We ran DFT (r2SCAN) on RuTi2Ge2 (space group No. 127) and found that its imaginary dielectric function ε_2 (interband only) at 0.5 eV is 36, its imaginary dielectric function ε_2 (interband only) at 0.75 eV is 43, its imaginary dielectric function ε_2 (interband only) at 1 eV is 37, its imaginary dielectric function ε_2 (interband only) at 1.25 eV is 32, its imaginary dielectric function ε_2 (interband only) at 1.5 eV is 28 and its imaginary dielectric function ε_2 (interband only) at 2 eV is 21. We ran DFT (r2SCAN) on Ho2SbO2 (space group No. 139) and found that its imaginary dielectric function ε_2 (interband only) at 0.5 eV is 1.6, its imaginary dielectric function ε_2 (interband only) at 0.75 eV is 0.44, its imaginary dielectric function ε_2 (interband only) at 1 eV is 0.18, its imaginary dielectric function ε_2 (interband only) at 1.25 eV is 0.08, its imaginary dielectric function ε_2 (interband only) at 1.5 eV is 0.07 and its imaginary dielectric function ε_2 (interband only) at 2 eV is 0.08. When Au7PdSr2 (space group No. 115) is calculated with DFT (r2SCAN), the imaginary dielectric function ε_2 (interband only) at 0.5 eV is 38, the imaginary dielectric function ε_2 (interband only) at 0.75 eV is 37, the imaginary dielectric function ε_2 (interband only) at 1 eV is 38, the imaginary dielectric function ε_2 (interband only) at 1.25 eV is 20, the imaginary dielectric function ε_2 (interband only) at 1.5 eV is 16 and the imaginary dielectric function ε_2 (interband only) at 2 eV is 14. We ran DFT (r2SCAN) on PtRh3B2 (space group No. 6) and found that its imaginary dielectric function ε_2 (interband only) at 0.5 eV is 81, its imaginary dielectric function ε_2 (interband only) at 0.75 eV is 57, its imaginary dielectric function ε_2 (interband only) at 1 eV is 36, its imaginary dielectric function ε_2 (interband only) at 1.25 eV is 29, its imaginary dielectric function ε_2 (interband only) at 1.5 eV is 25 and its imaginary dielectric function ε_2 (interband only) at 2 eV is 19.